| Crystal | Space group | Functional | Result |
|---|---|---|---|
| MgTiF6 | R-3 | r2SCAN | crystal density 2.92 g cm⁻³; E_hull (compound itself excluded from the hull) -63 meV/atom; atomization energy per atom 5.22 eV/atom |
| Ba2 Mn1 O6 Te1 | Fm-3m, No. 225 | r²SCAN+U | crystal density 6.59 g cm⁻³; E_hull (compound itself excluded from the hull) -52 meV/atom |
| I6 Li3 Lu1 | C2, No. 5 | r²SCAN+rVV10 | crystal density 4.63 g cm⁻³; E_hull (compound itself excluded from the hull) 24 meV/atom; atomization energy per atom 3.21 eV/atom |
| Cd1 H6 I2 P2 | Cmc21, No. 36 | r²SCAN+rVV10 | crystal density 3.23 g cm⁻³; E_hull (compound itself excluded from the hull) 11 meV/atom; atomization energy per atom 2.53 eV/atom |
| Cu1 F1 S1 Sr1 | P4/nmm, No. 129 | r2SCAN | crystal density 5.01 g cm⁻³; E_hull (compound itself excluded from the hull) -17 meV/atom; atomization energy per atom 4.69 eV/atom |
| Ca1 O4 Tl2 | Cmcm, No. 63 | r2SCAN | crystal density 8.78 g cm⁻³; E_hull (compound itself excluded from the hull) -1 meV/atom; atomization energy per atom 4.01 eV/atom |
| Be1 Bi1 Hf1 | P4/nmm, No. 129 | r²SCAN+rVV10 | crystal density 10.34 g cm⁻³; E_hull (compound itself excluded from the hull) 517 meV/atom; atomization energy per atom 4.15 eV/atom; total density of states (TDOS) at EF 0.72 per eV per atom |
| Hg1 N2 Pb1 Th2 | P4mm, No. 99 | r2SCAN | crystal density 10.62 g cm⁻³; E_hull (compound itself excluded from the hull) 0 meV/atom; atomization energy per atom 5.45 eV/atom; total density of states (TDOS) at EF 0.30 per eV per atom |